Formula; Method; Remark; Mass per unit volume [g cm⁻³]; E-modulus [GPa]; Mean coordination of the cations; Mean bond length ⟨d⟩ [angstrom]; Energy of formation [eV atom⁻¹]
a-B0.5Al0.31Si0.19O1.59; r2SCAN+rVV10; a learned potential made the glass; 2.252; 60.3; 3.63; 1.576; -2.79